compound & symmetry & system & theory & minimum He-N distance [Å] & minimum He-Ta distance [Å] & d(He–nearest ideal N site) [Å] \\
\hline
hexagonal N1 Ta1 & P-6m2, #187 & interstitial He, most stable site, He next to 3 N and 6 Ta & r2SCAN & 1.83 & 2.26 & 1.70 \\